DFT results

| Crystal | Method | Remark | Reaction energy for hydrolysis to HF [eV per H₂O] |
|---|---|---|---|
| β-BaF6Zr | r2SCAN+rVV10 | the crystal is unstable | 0.73 |